{"compound": "monoclinic ZrO2", "space_group": "P21/c", "system": "Te on O's site, on the O site with 4 Zr neighbours at a mean 2.21 Å, net spin 1 μB at charge +5 and 0 μB at charge +4, in a metastable form at charge +4", "method": "DD-r²SCAN", "remark": "it has rearranged away from the named sites; one charge is never the lowest (negative U); an unsure charge correction; such values missed their lab check", "full width at half maximum of the emission band at 0 K for electron capture at charge +5 [eV]": 0.47}
{"compound": "second transition state in the aqueous cleavage of the Si-O bond of Si(OH)2-O in the ring Si(OH)2O(SiH2O)2 (a cluster model of strained SiO2) by HF", "system": "3 further explicit waters, etchant at 1 mol/L, associative path; at this point: Si-O breaks and H transfer", "method": "ωB97M-V/SMD//B3LYP-D4", "WBI(Si–O_leaving)": 0.38, "charge of the central Si in Knizia's intrinsic atomic orbital scheme [e]": 1.92, "partial charge on the leaving oxygen from intrinsic atomic orbital analysis [e]": -0.93}
{"compound": "amorphous Al2O3 with 7.2 OH per nm²", "system": "reaction HfCp(OMe)3 → Hf(C5H5)(OMe)2* + OMe* (HfCp(OMe)3 = (cyclopentadienyl)trimethoxohafnium), 1.11 nm² cell", "method": "optB88-vdW//r²SCAN+rVV10", "remark": "not checked against measurements; one patch of a glass that a learned potential made; the slab has a lower form", "reaction energy to the adsorbed products, relative to the separated reactants [eV]": -1.63}
{"compound": "Al/NiSi2(111), Si-terminated, CaF2-type substrate, one adsorbed Al atom per cell", "system": "(Ni) subsurface layer 0.78 Å below the top layer as cut, in-plane cell area 151 Å²", "method": "PBEsol + Boltzmann transport", "remark": "the same calculation in r2SCAN missed its lab check on pure metals", "surface diffuseness 1 − p (0 = fully specular)": 0.548, "Δρ·d per surface, thick-film limit [μΩ cm nm]": 15.52, "per-defect diffuse scattering cross section [Å²]": 7.6, "surface-defect resistivity increase times thickness, referred to the clean surface, per 1 nm⁻² of defects [μΩ cm nm]": 2.15}
{"compound": "tetragonal (P4mm) KNbO3(001) sandwiched between short-circuited Al(001) electrodes", "system": "17 cation planes thick, ending in KO, fcc Al strained to fit the film, abrupt single-domain model, planes counted from the interface that the polarization points away from", "method": "r²SCAN+rVV10", "remark": "not checked against measurements; an electrode reconstructed", "DOS at the Fermi level in cation layer 13 [per eV per cation]": 0.010, "DOS at the Fermi level in cation layer 14 [per eV per cation]": 0.69, "DOS at the Fermi level in cation layer 15 [per eV per cation]": 0.0084, "DOS at the Fermi level in cation layer 16 [per eV per cation]": 0.57, "DOS at the Fermi level in cation layer 17 [per eV per cation]": 0.013}
{"compound": "a-InGaZnO4 (cooling rate 270 K/ps)", "system": "O atom (bonded to 1 In, 1 Ga and 2 Zn at 1.90 to 2.19 Å), quenched sample no. 1, free of defects", "method": "r2SCAN", "remark": "such values missed their lab check; a learned potential made the glass", "electric quadrupole coupling constant C_Q of the O-17 nucleus [MHz]": 2.65, "EFG tensor asymmetry": 0.53}
{"compound": "C2H2 on Zn-precovered Rh(111) (15.9 Zn/nm²)", "system": "slab cell with a surface area of 1.01 nm²", "method": "RPBE//rev-vdW-DF2", "remark": "the same calculation in rev-vdW-DF2 missed its lab check on clean surfaces", "adsorption energy E_ads (negative = bound) [eV]": 0.04, "change in adsorption energy relative to the clean surface (positive = weaker binding) [eV]": 2.14}
{"compound": "interstitial H in amorphous In-Ga-Zn oxide (In:Ga:Zn = 3:1:2)", "system": "168-atom sample no. 7, Fermi level at the conduction band minimum, against ½H2", "method": "HSE06 (relaxed in HSE06)", "remark": "a learned potential made the glass; the activation energy is too high, to judge by measurements", "E_f + E_m (lowest formation energy, long-range migration barrier), q = +1 [eV]": 0.21}
{"compound": "TaN", "space_group": "P-6m2", "system": "free-standing 0.72 nm thick (0001) film, 5 atomic layers, both faces Ta-terminated, with 6.7 N atoms/nm² adsorbed in an ordered layer on the top face, 300 K, current along [1-100]", "method": "r2SCAN", "remark": "not checked against measurements", "ballistic electrical conductance per unit width with a rigid -0.2 eV shift of the Fermi level [G₀/nm]": 7.26, "ballistic electrical conductance per unit width with a rigid -0.1 eV shift of the Fermi level [G₀/nm]": 6.97, "ballistic electrical conductance per unit width with a rigid +0.1 eV shift of the Fermi level [G₀/nm]": 6.00, "ballistic electrical conductance per unit width with a rigid +0.2 eV shift of the Fermi level [G₀/nm]": 5.67}
{"compound": "cleavage of the Si–O bond by aqueous NH2O⁻ in the Si(OSiH3)2F-OSiH3 cluster model of SiO2", "system": "explicit solvation by 3 further H2O, 1 mol dm⁻³ etchant, by an associative mechanism", "method": "PBE0-D3(BJ)/SMD//B3LYP-D4", "remark": "this method missed its lab check", "G_rel of the reactant complex (RC) at 25 °C, with the infinitely separated reactants set to zero [kJ mol⁻¹]": 29.0, "ΔG_TS1 referenced to the separate reactants (Si–O bond making and H transfer, T = 25 °C) [kJ mol⁻¹]": 47.5, "relative free energy ΔG of the adduct IM1 at 25 °C (separated reactants taken as zero) [kJ mol⁻¹]": -26.0, "Gibbs energy at 25 °C of the second transition state, where the silicon–oxygen bond forms, referenced to infinitely separated reactants [kJ mol⁻¹]": 18.4, "relative Gibbs energy of the adduct INT2 (25 °C, separated reactants as zero) [kJ mol⁻¹]": 1.9, "free energy of the third transition state (Si-O bond breaking) with respect to the isolated reactants at 25 °C [kJ mol⁻¹]": 30.4}
{"compound": "clean tungsten (110) surface", "system": "reaction [C5H4N]* + Ru(tmm)(CO)3 → [C5H4N]Ru(tmm)(CO)2* + CO (Ru(tmm)(CO)3 = tricarbonyl(trimethylenemethane)ruthenium) at a full inhibitor layer of pyridine (bound by pyridine → C5H4N* + ½ H2; 4.7 per nm²), less one molecule per cell,, supercell area 1.48 nm², p_gas = 10 Pa", "method": "transition-state theory on optB88-vdW//r²SCAN+rVV10", "remark": "not checked against measurements; a structure isn't fully relaxed; an upper limit; from a constrained structure, not a true saddle; the final products' energy is unknown; the true top may be higher; with estimated vibrations", "log10 of the net rate per site in s⁻¹ at 150 °C, for this reaction in the absence of competing ones": -8.9, "log10 of the net rate per site in s⁻¹ at 250 °C, for this reaction in the absence of competing ones": -7.9, "log10 of the net rate per site in s⁻¹ at 350 °C, for this reaction in the absence of competing ones": -7.1}
{"compound": "adsorbate-free m-HfO2(-111)", "system": "ligand transfer O* + MoF6 → O-MoF5* + F*, which hands F to a top Hf atom (originally bonded to 6 O), 1.31 nm² slab cell", "method": "RPBE//r²SCAN+rVV10", "remark": "not checked against measurements; a higher saddle may lie on the way", "activation barrier relative to the adsorbed state [eV]": 0.22, "E_TS relative to the separated reactants [eV]": -0.72, "reverse activation barrier, E_a,rev [eV]": 0.57}
{"compound": "the reaction Co(Cp)* → Co(cyclo[CCHCHCHCH])* + H* on Co(0001)", "method": "optB88-vdW//rev-vdW-DF2", "remark": "the same calculation in rev-vdW-DF2 missed its lab check", "activation energy from the adsorbed reactant [eV]": 1.20}
{"compound": "CuAu-I ordered In0.5Ga0.5As", "space_group": "P-4m2, tetragonal", "system": "In-site Si (Si_In), In and Ga in alternate (001) planes (the real alloy is mostly random), charge +1, atom: Si with 4 As at 2.41 Å, part of the defect", "method": "r²SCAN ΔSCF", "remark": "such values missed their lab check; one k-point can split like atoms by about 0.3 eV; the frozen core may make Si's shifts 10 to 20% too large", "Si 2p core-level binding energy shift relative to substitutional Si on the Ga site in charge state +1 [eV]": -0.09, "initial-state Si 2p binding-energy shift with respect to the Si_Ga defect with charge +1 [eV]": -0.08, "final-state contribution to the Si 2p core-level shift relative to Si on the Ga site in charge state +1 [eV]": -0.01}
{"compound": "bare Ru(0001) versus methylated amorphous SiO2 (a model of SiOCH), with 2.8 Si-CH3 and 1.4 OH per nm²", "system": "initial uptake of RuO4 after the inhibitor 1,3-dimethylimidazol-2-ylidene (100 Pa; a full layer wherever it stays), P_prec = 10 Pa", "method": "transition-state theory on optB88-vdW//r²SCAN+rVV10 (no better than guessing on published processes)", "remark": "r2SCAN+rVV10 missed its lab check on sticking probabilities; first steps on ideal surfaces, not a film's selectivity; one patch of a glass that a learned potential made; the limits are for a further step that takes 1 s or no time; the slab may have a lower form; this approach missed its lab check on selectivity; uptake on Ru(0001) may be too high; uptake on SiOCH may be too low", "lower bound on the orders of magnitude by which uptake is faster on Ru(0001) than on SiOCH at 150 °C": 6.7, "upper limit of log10(R_Ru(0001)/R_SiOCH) for uptake at 150 °C": 9.1}
{"compound": "W(CO)6 adsorbed on silicon (100)-(2×1) with one OH and one H on every dimer, the OH groups lined up on the same side of the row", "system": "molecular adsorbate, areal density 0.85 nm⁻²", "method": "r²SCAN+rVV10", "shortest nonbonded O···Si distance between adsorbate O and surface Si [Å]": 3.08, "largest adsorption-induced change in W-C bond length [Å]": -0.011}